Simulation summary

- PbSiGeC in R3m, no. 160: PBE calculated E_gap 0.00 eV
- Co2PF in R-3m, no. 166: PBEsol calculated E_gap 0.00 eV